bare β-Mo2N(001), reaction MoO2Cl2 → MoO2Cl* + Cl*, A = 1.44 nm² per cell by r2SCAN+rVV10 (remark: its electronic state is in doubt; r2SCAN+rVV10's magnetism here may be an artefact; the slab has a lower form) -> Bader charge of the reacting Cl atom at the transition state -0.65 e
bare (110) face of molybdenum, reaction MoO2Cl2 → MoO2Cl* + Cl* at a full inhibitor layer of pyridine (bound by pyridine → C5H4N* + ½ H2; 4.6 per nm²), A = 1.54 nm² per cell by r2SCAN+rVV10 -> Bader charge of the reacting Cl atom at the transition state -0.65 e